[r2SCAN+rVV10] unsupported (011) nanosheet comprising 8 cationic layers of orthorhombic Pca21-HfO2, top and bottom surfaces each with 3 NH replacing oxygen per 37 Å² cell, polar direction c (remark: not checked against measurements): average cation Bader charge in cation layer 7 (counted from the positive polar surface) = 2.61 e, average cation Bader charge in cation layer 8 (counted from the positive polar surface) = 2.52 e
[r2SCAN+rVV10] unsupported (011) nanosheet comprising 8 cationic layers of orthorhombic Pca21-ZrO2, polarization along c, HCl adsorbed on both sides, 1 per side per 38 Å² surface cell (remark: not checked against measurements; it may have no barrier to the lower form; only metastable): average cation Bader charge in cation layer 7 (counted from the positive polar surface) = 2.67 e, average cation Bader charge in cation layer 8 (counted from the positive polar surface) = 2.64 e